[LDA] RhNiCu4 (space group P4/mmm), (110) surface, 5.4 Å film: net magnetic moment μ = 0.05 μ_B/atom
[DD-RSH-CAM] Cs3CrF6 (space group No. 225): net magnetic moment μ = 0.30 μ_B/atom